Si_Al at the (112)[1-10] symmetric tilt grain boundary in θ-CuAl2, one solute atom per 0.83 nm² by PBEsol (remark: not checked against measurements) -> segregation energy from a substitutional site in bulk CuAl2 (negative if bound) (most stable site) -0.03 eV